formula; symmetry; system; method; result
GaAl3Cd2Se8; C2; -; DFT-r2SCAN; CBM effective mass 0.20 m_0
TlPtSbO6; P312; -; DFT-r2SCAN; volume per atom 12.6 Å³/atom
VTaGe; I4/mmm; -; DFT-PBEsol; enthalpy of formation -0.15 eV per atom
NiPdCo4; P-6m2; -; r²SCAN+SOC; "density of electronic states g(E) within roughly 0.2 eV on either side of the Fermi level 0.579 states/eV per atom; largest on-site spin moment 1.941 μB; maximum absolute local orbital moment 0.078 μB"
IrWO4; Cmmm; +1% isotropic strain within the (100) plane; LAK; density of electronic states g(E) within roughly 0.2 eV on either side of the Fermi level 0.234 states/eV per atom
Al3In4P5As2; R3m; +1% axial strain in the [11-20] direction; PET-MAD-S 1.6 (machine-learned potential); volume per atom 24.2 Å³/atom
AgAcTeO6; P312; -; MACE-MPA-0 (machine-learned potential); enthalpy of formation -1.62 eV per atom
PdS2Br6; P-1; -; r²SCAN+D3(BJ); bulk modulus K 14 GPa
AlIn3N3As; Pm; -; DFT-r2SCAN; "shortest As nearest-neighbour distance 2.380 angstrom; longest As–neighbour distance in the first coordination sphere 2.584 angstrom"
LaV2O6; C2/m; +1.5% biaxial strain in the (010) plane; vdW-DF2; magnetic moment per atom 0.11 μ_B/atom
SnAg2MgSe4; I-42m; -1.5% isotropic strain within the (110) plane; TPSSh; computed energy band gap 0.84 eV
MnYSb2; P4/nmm; -; DFT (LDA); "density of electronic states g(E) within roughly 0.2 eV on either side of the Fermi level 0.910 states/eV per atom; largest on-site spin moment 2.965 μB"
Ga3Zn; P4/mmm; +1.5% axial strain along [110] at fixed cross-section; DFT-PBEsol; computed energy band gap 0.00 eV
HfTi5Sn4; P4/m; -; DFT-HSE06; computed energy band gap 0.00 eV
TaAg8; I4/mmm; -; EAM (force field); volume per atom 17.7 Å³/atom
SrCu2CdSb2; P-3m1; -; DFT-r2SCAN; "density of electronic states g(E) within roughly 0.2 eV on either side of the Fermi level 0.124 states/eV per atom; elastic stiffness coefficient c11 124.0 GPa; elastic stiffness coefficient c12 60.05 GPa; elastic stiffness coefficient c13 32.02 GPa; elastic stiffness coefficient c33 72.63 GPa; elastic stiffness coefficient c44 -6.26 GPa"
GaZn2Cu5; I4/mmm; +1.2% axial strain in the [110] direction; DFT-r2SCAN; computed energy band gap 0.00 eV
ZnMg4Se5; R-3m; -; DFT-r2SCAN; "lattice constant a 3.845 angstrom; c lattice constant 47.06 angstrom; ρ 4.610 g/cm^3; average distance from each atom to its closest neighbor 2.711 angstrom"
indium(I) selenide; C2/m; +2.4% isotropic strain within the (100) plane; DFT-PBEsol; volume per atom 26.7 Å³/atom
2H-BaNiO3; P63/mmc; -2% biaxial strain in the (0001) plane; DFT-HSE06; "computed E_g^dir 3.226 eV; average in-plane stress (σ_xx + σ_yy)/2 (tensile > 0) -4.957 GPa"
MnPdCoFe3; P3m1; at a pressure of 20 GPa; DFT-HSE06; "density of electronic states g(E) within roughly 0.2 eV on either side of the Fermi level 0.359 states/eV per atom; degree of spin polarisation around E_F -43.67 %; largest on-site spin moment 3.860 μB"
HfCo6Sn; P4/mmm; -; DFT-PBEsol; volume per atom 12.4 Å³/atom
SbPbF7; P-1; at a pressure of 1 GPa; DD-RSH-CAM+SOC; computed energy band gap 7.71 eV
Ba4SiGe3; Cm; -0.8% axial strain in the [010] direction; DFT-r2SCAN; volume per atom 32.5 Å³/atom